We ran DFT-r2SCAN on BeZn$_2$CdSeTe$_3$ (space group #6) (under 2 GPa pressure) and found that its distance from Be to its farthest first-shell neighbor is 2.472 angstrom and its relative volume variation is -3.496 %. When Be$_4$Si$_3$CN$_8$ (space group #5) (uniaxially strained by -2.4% along [001]) is calculated with DFT-r2SCAN, the distance from Be to its farthest first-shell neighbor is 1.891 angstrom and the average lateral strain is 0.492 %. We ran DFT-HSE06 on Be$_2$Sn$_2$PAs$_3$ (space group #5) (biaxial ε$_∥$ = +1.5%, (001) plane) and found that its distance from Be to its farthest first-shell neighbor is 2.302 angstrom and its strain along the (001) plane normal is -0.924 %.